Simulation summary

formula, case, theory, remark, result
"MgCp2 adsorbed on hydroxylated monoclinic HfO2(-111), with 2.3 terminal OH and 2.3 bridging OH per nm²", "intact molecule, surface coverage 0.76 nm^-2", r2SCAN+rVV10, "partly dissociated, with a bond stretched by over 18%", "surface deformation energy 0.91 eV; E(adsorbate in adsorbed geometry) − E(relaxed free adsorbate) 2.16 eV; interaction term of the adsorption energy, with adsorbate and surface in their deformed geometries -4.84 eV; non-local van der Waals contribution to the adsorption energy -0.74 eV"
"NH₂ on OH/H-terminated Ge(100)-(2×1), one of each per dimer, with the OH groups all on one side of the dimer row", "intact molecule, surface coverage 0.78 nm^-2", r2SCAN+rVV10, "at best metastable, as a reacted form is lower in r2SCAN+rVV10; a bond of the surface opens", "surface deformation energy 1.93 eV; E(adsorbate in adsorbed geometry) − E(relaxed free adsorbate) 0.01 eV; interaction term of the adsorption energy, with adsorbate and surface in their deformed geometries -3.54 eV; non-local van der Waals contribution to the adsorption energy -0.13 eV; zero-point energy change upon adsorption (ΔZPE) 0.19 eV; highest harmonic vibrational frequency of the adsorbate 3527 cm^-1"
benzene adsorbed on α-quartz SiO2(0001) with 9.7 geminal silanols per nm², "intact molecule, surface coverage 0.70 nm^-2", r2SCAN+rVV10, -, "surface deformation energy 0.02 eV; E(adsorbate in adsorbed geometry) − E(relaxed free adsorbate) 0.00 eV; interaction term of the adsorption energy, with adsorbate and surface in their deformed geometries -0.38 eV; non-local van der Waals contribution to the adsorption energy -0.23 eV"
"AlCl₃ adsorbate on a bare silicon (100) substrate, p(2×2) buckled-dimer surface", "intact molecule, surface coverage 0.85 nm^-2", r2SCAN+rVV10, -, "surface deformation energy 0.58 eV; E(adsorbate in adsorbed geometry) − E(relaxed free adsorbate) 1.66 eV; interaction term of the adsorption energy, with adsorbate and surface in their deformed geometries -4.45 eV; non-local van der Waals contribution to the adsorption energy -0.29 eV; zero-point energy change upon adsorption (ΔZPE) 0.02 eV; highest harmonic vibrational frequency of the adsorbate 583 cm^-1"